Simulation summary

Within DFT (PBEsol), the band of the Si-H stretch of SiH bonded to three Si (one mode per cell) at the reacting site after the step Si-H* + HfCp(NMe2)3 → Si-Hf(C5H5)(NMe2)2* + HNMe2 on Si(100)-(2×1) with the dangling bond of each dimer atom saturated by H (1.2 nm² cell) (remark: not checked against measurements; the product may have lower forms; rough, from few k-points) is found to have an IR intensity per cell summed over both in-plane directions of 27 km/mol.
Within DFT (PBEsol), the band of the rock of CH3 bonded to C (the 2nd highest in wavenumber of 4 such; 4 modes per cell) at the reacting site after the step O-H* + Mo(NtBu)2(NMe2)2 → O-Mo(NtBu)2(NMe2)* + HNMe2 on α-cristobalite SiO2(101) with 4.9 single silanols per nm² (1.6 nm² cell) (remark: not checked against measurements; the product may have lower forms) is found to have an infrared intensity per cell for polarization perpendicular to the surface of 2.2 km/mol.